DFT results

Calculations on trigonal RbNaHgF6 (space group P312) with HSE06 hybrid DFT yield a volume of 20 Å3/atom.